{"formula": "reaction [MnCl(H₂O)₅]⁺ + Cl⁻ ⇌ [MnCl₂(H₂O)₄] + H₂O in aqueous solution", "xc": "PBE0-D3(BJ)/SMD//B3LYP-D4 with 12 explicit outer waters", "remark": "the same calculation in ωB97M-V/SMD missed its lab check; the method's mean absolute error on like measurements is 2.2 log units", "log K for binding at 25 °C": 1.3}
{"formula": "polar orthorhombic HfO₂", "sg": "Pca2₁", "case": "complex of a Ti-on-Hf substitution and a N-on-O substitution (TiHf–NO), lowest formation energy configuration for each q", "xc": "DD-r2SCAN", "remark": "its two charges lie on unlike sites or axes; not checked against measurements", "(+/−) defect level above the top of the valence band [eV]": 2.45, "rate of change with pressure of E_T − E_V for the (+1/-1) level [meV/GPa]": 0, "shift per unit pressure of the (+1/-1) trap depth measured from the conduction band edge, E_C − E_T [meV/GPa]": 11}
{"formula": "the gas-phase dissociative electron attachment e⁻ + InBr2 → InBr⁻ + Br", "xc": "r2SCAN-D4//ωB97X-D3(BJ)", "remark": "not checked against measurements", "thermochemical reaction threshold ΔE(0 K) [eV]": 1.02}
{"formula": "gaseous Ir(CO)(N2)⁻", "case": "anion of: carbonyl(dinitrogen)iridium", "xc": "ωB97M-V//ωB97X-D3(BJ)", "ground-state multiplicity": 1}
{"formula": "gaseous B(tBu)Cl2", "case": "name: (tert-butyl)dichloroborane", "xc": "binary-encounter-Bethe (BEB) theory on Hartree-Fock orbitals with an ωB97M-V threshold", "remark": "not checked against measurements", "total EI cross section (12 eV) [Å²]": 0.166, "total EI cross section (15 eV) [Å²]": 1.52, "total EI cross section (20 eV) [Å²]": 5.60, "total EI cross section (30 eV) [Å²]": 11.7, "total EI cross section (50 eV) [Å²]": 16.8, "total EI cross section (70 eV) [Å²]": 17.9}
{"formula": "the reaction CH2CHCCH2* → CH2CCHCH* + H* on Ir(111)", "xc": "RPBE//rev-vdW-DF2", "remark": "not checked against measurements", "reaction energy with each species adsorbed separately [eV]": 0.13}
{"formula": "hexagonal 2H-MoS₂ (P63/mmc) with Mo sites 4.17% occupied by V (7.7×10²⁰ dopants/cm³)", "case": "undoped r2SCAN+rVV10 cell shape and volume, layered bulk with periodically placed neutral dopants", "xc": "r2SCAN on r2SCAN+rVV10 geometries", "remark": "not checked against measurements", "change in the hole Fermi energy due to spin-orbit coupling (measured down from the valence band edge, rigid-band undoped host, same hole count) [eV]": 0.000}
{"formula": "H loss from SiH₂N(CH₃)₂* to give SiHN(CH₃)₂* and H* on Si-terminated C49-TiSi₂(021) (a axis shortest, b axis longest)", "xc": "harmonic transition-state theory on rev-vdW-DF2", "remark": "this method missed its lab check on barriers", "log10 of the rate constant of the forward reaction in s⁻¹ at 200 °C": 10.0, "log10 of the rate constant of the forward reaction in s⁻¹ at 300 °C": 10.6, "log10 of the rate constant of the forward reaction in s⁻¹ at 400 °C": 11.0, "log10(k_rev/s⁻¹) at 300 °C, per site at unit coverages": 7.0}
{"formula": "tetragonal (P42/nmc) ZrO2 with Ba on 3.12% of the cation sites and compensating vacancies on 1.56% of the O sites", "case": "clamped to the polar phase's (111) plane at -1% biaxial strain, in its own lowest orientation, one quasi-random Zr31BaO63 cell", "xc": "PBEsol", "remark": "the same calculation in r2SCAN+rVV10 missed its lab check", "energy referenced to the polar Pca21 film [meV per formula unit]": 16.1}
{"formula": "amorphous In-Ga-Zn oxide (In:Ga:Zn = 4:1:1)", "case": "O atom (bonded to 2 In and 2 Zn; 3.13 Å from the defect) at an O vacancy (charge 0; the missing O was bonded to 3 In and 1 Zn; nearest metals In at 1.7 Å, In at 2.1 Å, Zn at 2.3 Å, In at 2.4 Å and Zn at 3.3 Å)", "xc": "HSE06 on r2SCAN geometries", "remark": "such values missed their lab check; a learned potential made the glass; it may ionize in a larger cell; the sign means little, as η is near 1", "nuclear quadrupole coupling constant C_Q of ¹⁷O [MHz]": 2.66}
{"formula": "a 5-atom Co cluster on Co(0001)", "case": "lowest form found, unreacted with the surface", "xc": "RPBE", "remark": "the same calculation in r2SCAN+rVV10 missed its lab check", "energy per atom to break the cluster up completely into isolated adatoms on the surface [eV]": 0.37, "energy cost of splitting off one atom as an isolated adatom [eV]": 0.67, "excess energy per atom relative to the bulk metal [eV]": 0.62, "mean adsorption energy per atom relative to free atoms (positive = exothermic) [eV]": 3.73, "fragmentation energy, N → 3 + 2 atoms, both fragments adsorbed [eV]": 1.01}
{"formula": "amorphous InGaZnO₄ with a low mass density of 4.75 g cm⁻³", "case": "O atom (neighbours Ga at 1.86 Å (which has 4 O), Ga at 1.92 Å (4 O), In at 2.10 Å (5 O); 2.63 Å from the defect) at an O vacancy holding one H (charge +1; as H on metal; the missing O was bonded to 1 In, 2 Ga and 1 Zn; nearest metals Ga at 1.9 Å, Ga at 2.2 Å, In at 2.3 Å, Zn at 2.5 Å and Ga at 3.0 Å)", "xc": "HSE06 on r2SCAN geometries", "remark": "such values missed their lab check; a learned potential made the glass", "nuclear quadrupole coupling constant C_Q of ¹⁷O [MHz]": 5.85, "quadrupolar asymmetry": 0.46}
{"formula": "H_i near the Si₃N₄/GaN interface, both polar faces of GaN", "case": "a-Si₃N₄ on N-face GaN(0001̄), interface 2, 1.8 Å into the Si₃N₄, q = +1: bonded to 1 N, q = -1: bonded to 1 Si", "xc": "HSE06", "remark": "one site in one model; one charge is only metastable; the H stays a proton, with its electrons on the stack's own atoms; this method missed its lab check", "E_t − E_v (+1/0), GaN [eV]": 3.86, "(+1/0) charge transition level below the CBM of GaN [eV]": -0.65, "+1/0 CTL referenced to the VBM of amorphous Si₃N₄ [eV]": 3.52, "(+1/0) charge transition level below the CBM of amorphous Si₃N₄ [eV]": 0.92}
{"formula": "reaction Mo((CH3)3CN)2(N(CH3)2)2* → Mo(CH3C(CH2)(CH3)N)((CH3)3CN)(N(CH3)2)2* + H* on Si-terminated Mo3Si(110)", "xc": "harmonic transition-state theory on optB88-vdW//rev-vdW-DF2", "remark": "the same calculation in rev-vdW-DF2 missed its lab check on barriers", "log10 of the rate constant of the forward reaction in s⁻¹ at 200 °C": -3.2, "log10 of the rate constant of the forward reaction in s⁻¹ at 300 °C": -0.3, "log10 of the rate constant of the forward reaction in s⁻¹ at 400 °C": 1.7, "log10(k_rev/s⁻¹) at 300 °C, per site at unit coverages": -1.0, "log10 of the reaction probability per incident gas molecule at 300 °C": 0.0}
{"formula": "Rh adatom on free-standing O-doped 1H-MoSe₂ monolayer (one upper-face Se replaced by O)", "xc": "r2SCAN+rVV10", "remark": "this method missed its lab check", "adsorption energy at the most stable site, relative to the isolated atom (positive = bound) [eV]": 2.73, "transition-state energy relative to the isolated atom, for passage through the sheet [eV]": -0.86, "energy at the most stable site relative to bulk Rh [eV]": 3.05, "E_TS for penetration vs. bulk Rh [eV]": 4.93, "lowest-energy-site energy with respect to an adatom on the pristine monolayer [eV]": -0.04, "transition-state energy of through-layer migration, adatom on the pristine layer as reference [eV]": 1.84}
{"formula": "supported Au_5 cluster on hydroxylated α-Al₂O₃(0001) at a bridging-OH density of 15.3 nm⁻²", "case": "most stable structure located, not reacted with the substrate", "xc": "PBEsol", "remark": "the same calculation in r2SCAN+rVV10 missed its lab check; a larger cell may hold a lower, longer shape", "energy per atom to break the cluster up completely into isolated adatoms on the surface [eV]": 1.42, "energy cost of splitting off one atom as an isolated adatom [eV]": 1.25, "excess energy per atom relative to the bulk metal [eV]": 1.47, "mean adsorption energy per atom relative to free atoms (positive = exothermic) [eV]": 2.27, "fragmentation energy, N → 3 + 2 atoms, both fragments adsorbed [eV]": 1.33}
{"formula": "elementary step CCC* → C2* + C* on the Ni termination of δ-Ni₂Si(100) in the b < a < c cell setting", "xc": "rev-vdW-DF2", "remark": "this method missed its lab check; the surface itself rearranges", "activation energy from the adsorbed reactant [eV]": 1.42}
{"formula": "atomic P on the Al-terminated θ-CuAl2(001) surface", "case": "1.4 P atoms/nm², most stable site", "xc": "rev-vdW-DF2", "z(P) − z(top atoms of clean surface) [Å]": 1.79, "shortest P–Al distance [Å]": 2.34, "partial charge on P from Bader analysis [e]": -1.76}
{"formula": "AuAl2", "sg": "Fm-3m", "case": "interstitial F, most stable site, F next to 2 Al", "xc": "r2SCAN", "nearest F–Al separation [Å]": 1.81, "distance from F to the nearest ideal Al lattice site [Å]": 1.52}
{"formula": "single In interstitial in low-density amorphous SiO₂", "case": "averaged over the lowest-energy site in each cell", "xc": "r2SCAN", "remark": "not checked against measurements; the glass is a bond-switching model", "(+/0) defect level above the top of the valence band [eV]": 4.84}
{"formula": "amorphous phase of In-Ga-Zn-O with 4:2:3 cation stoichiometry", "case": "O atom (neighbours Zn at 2.00 Å (which has 4 O), In at 2.09 Å (5 O), In at 2.20 Å (5 O), In at 2.45 Å (6 O); 2.23 Å from the defect) at an O vacancy (charge +2; the missing O was bonded to 2 In, 1 Ga and 1 Zn; nearest metals Zn at 2.0 Å, In at 2.3 Å, In at 2.4 Å, Ga at 2.5 Å and Ga at 2.7 Å)", "xc": "LAK with a full core hole on r2SCAN geometries", "remark": "such values missed their lab check; a learned potential made the glass", "chemical shift of the O K absorption edge onset vs. the same atom with the defect absent [eV]": 0.02, "O K-edge absorption centroid shift relative to the same atom without the defect [eV]": -0.21}
{"formula": "OH-terminated amorphous Ta₂O₅ (4.7 OH nm⁻²)", "case": "band of the O-H stretch of OH bonded to two Ta (the lower in wavenumber of 2 such; one mode per cell), 1.3 nm² per periodic cell", "xc": "r2SCAN+rVV10", "remark": "such values missed their lab check in r2SCAN+rVV10; one small patch, and a learned potential made the glass", "ν̃_harm [cm⁻¹]": 3738, "anharmonicity-corrected wavenumber (Morse model) [cm⁻¹]": 3551, "vibrational wavenumber in the harmonic approximation with hydrogen exchanged for deuterium [cm⁻¹]": 2719}
{"formula": "gas-phase reaction [Ga(SH)3]2 → 2 Ga(SH)3", "xc": "r2SCAN-D4//PBE0-D3(BJ)", "remark": "not checked against measurements", "298 K dissociation enthalpy [kJ mol⁻¹]": 91.0}
{"formula": "Ir(CH2CHCH) adsorbed on Si-terminated IrSi(011) (axes b < a < c)", "xc": "rev-vdW-DF2", "minimum adsorbate–surface Ir–Si distance [Å]": 2.29, "shortest Ir_ads–Ir_surf distance [Å]": 2.66, "minimum adsorbate–surface C–Si distance [Å]": 1.88, "minimum adsorbate–surface C–Ir distance [Å]": 2.17, "maximum C-H bond length within the adsorbate [Å]": 1.10, "maximum Ir-C bond length within the adsorbate [Å]": 2.36}